At the r²SCAN+D3(BJ) level, SbS2 (C2/m) (+1% biaxial strain in the (001) plane, other dimensions held) shows an energy relative to the unstrained cell of 1.442 meV/atom and a mean in-plane stress, positive in tension of 0.967 GPa. At the HSE06 level, Cd2Zn4SeTe5 (P3m1) shows a computed smallest direct gap of 1.216 eV.